First-principles data

## Ca2ClFAt2 in P-4m2
PET-MAD-S 1.6+D3(BJ) (machine-learned potential) results
remark: doubtful: the cell and its end members may not have kept one structure
ΔH_mix relative to CaFAt (P4/nmm) and CaClAt (P4/nmm): 104.2 meV per atom